{"formula": "NH2⁺ + MoO2 + 2e⁻ fragmentation channel of gas-phase MoO2(NH2) under electron impact", "xc": "CCSD(T)//ωB97X-D3(BJ)", "remark": "not checked against measurements; some of this molecule's thresholds have a large triples correction", "thermochemical threshold energy at 0 K [eV]": 15.38}
{"formula": "e + SnCl2(AsH3) → Cl + SnCl(AsH3)+ + 2e (dissociative ionization, gas phase)", "xc": "r2SCAN-D4//ωB97X-D3(BJ)", "remark": "not checked against measurements", "thermochemical threshold energy at 0 K [eV]": 10.47}
{"formula": "gas-phase dissociative ionization e⁻ + SiH3(vinyl) → SiH3 + C2H3⁺ + 2 e⁻", "xc": "CCSD(T)//ωB97X-D3(BJ)", "remark": "not checked against measurements", "thermochemical threshold energy at 0 K [eV]": 12.69}
{"formula": "dissociation of an isolated IF3 molecule into IF2 and F⁻ upon capture of a free electron", "xc": "CCSD(T)//ωB97X-D3(BJ)", "remark": "not checked against measurements", "thermochemical threshold energy at 0 K [eV]": -0.25}
{"formula": "the gas-phase ion-pair formation e⁻ + Ti(OMe) → Ti⁺ + OCH3⁻ + e⁻", "xc": "ωB97M-V//ωB97X-D3(BJ)", "remark": "not checked against measurements; unsure, as CCSD(T) disagrees; a ground state's spin is unsure", "thermochemical threshold energy at 0 K [eV]": 8.94}
{"formula": "gas-phase ion-pair formation e⁻ + Si(OEt)4 → Si(OEt)3⁺ + OEt⁻ + e⁻", "xc": "PBE0-D3(BJ)//ωB97X-D3(BJ)", "remark": "not checked against measurements", "thermochemical threshold energy at 0 K [eV]": 9.43}
{"formula": "e + Si(SiH3)Cl → Cl + Si(SiH3)+ + 2e (dissociative ionization, gas phase)", "xc": "r2SCAN-D4//ωB97X-D3(BJ)", "remark": "not checked against measurements", "thermochemical threshold energy at 0 K [eV]": 12.16}
{"formula": "e + InHBr → H + InBr+ + 2e (dissociative ionization, gas phase)", "xc": "B2GP-PLYP-D3(BJ)//ωB97X-D3(BJ)", "remark": "not checked against measurements", "thermochemical threshold energy at 0 K [eV]": 9.89}
{"formula": "gas-phase dissociative ionization e⁻ + SiH3(iPr-amd) → SiH2(iPr-amd)⁺ + H + 2 e⁻", "case": "iPr-amd: N,N'-diisopropylacetamidinato", "xc": "PBE0-D3(BJ)//ωB97X-D3(BJ)", "remark": "not checked against measurements", "thermochemical threshold energy at 0 K [eV]": 7.79}
{"formula": "gas-phase dissociative electron attachment e⁻ + AlPhCl → AlPh + Cl⁻", "xc": "r2SCAN-D4//ωB97X-D3(BJ)", "remark": "not checked against measurements", "thermochemical threshold energy at 0 K [eV]": 0.37}
{"formula": "gas-phase dissociative electron attachment e⁻ + InHMe → InH⁻ + CH3", "xc": "PBE0-D3(BJ)//ωB97X-D3(BJ)", "remark": "not checked against measurements", "thermochemical threshold energy at 0 K [eV]": 0.78}
{"formula": "the gas-phase dissociative ionization e⁻ + NMe2Pr → (CH3)2NCHCH2CH3 + H⁺ + 2 e⁻", "case": "parent molecule: N,N-dimethylpropylamine", "xc": "CCSD(T)//ωB97X-D3(BJ)", "thermochemical threshold energy at 0 K [eV]": 17.52}
{"formula": "electron-attachment-induced NH2 loss from gas-phase Co(NH2)2 giving Co(NH2)⁻", "xc": "ωB97M-V//ωB97X-D3(BJ)", "remark": "not checked against measurements", "thermochemical threshold energy at 0 K [eV]": 2.61}
{"formula": "e + TiOF → O + TiF+ + 2e (dissociative ionization, gas phase)", "xc": "CCSD(T)//ωB97X-D3(BJ)", "remark": "not checked against measurements; some of this molecule's thresholds have a large triples correction", "thermochemical threshold energy at 0 K [eV]": 13.95}
{"formula": "gas-phase ion-pair formation e⁻ + WOF4(NHMe2) → WOF3(NHMe2)⁺ + F⁻ + e⁻", "xc": "ωB97M-V//ωB97X-D3(BJ)", "remark": "not checked against measurements", "thermochemical threshold energy at 0 K [eV]": 8.83}
{"formula": "gas-phase dissociative ionization e⁻ + SiH3(OSiMe3) → SiH2(OSiMe3)⁺ + H + 2 e⁻", "xc": "ωB97M-V//ωB97X-D3(BJ)", "remark": "not checked against measurements", "thermochemical threshold energy at 0 K [eV]": 10.51}